- substitutional P on the Si site at the Si-terminated CoSi2(111)/N-terminated WC-type TaN(0001) coincidence interface, one solute atom per 0.86 nm², matched at 7:12 surface cells, rotated by 10.9°, TaN strained by -2.2% and -2.2%: DFT-r2SCAN (remark: not checked against measurements; an idealized interface, with no sites tried inside the TaN; a lower structure may exist; the clean interface may be only metastable) min E_seg vs. substitutional solute in bulk CoSi2 (E_seg < 0: segregation favored) -0.24 eV